First-principles data

crystal  space group  measured  functional  E_form [eV atom⁻¹]
SrCO3  R3m  SrCO3 (Pnma): formation enthalpy = -1220.1 kJ/mol (298 K)  r2SCAN meta-GGA  -2.5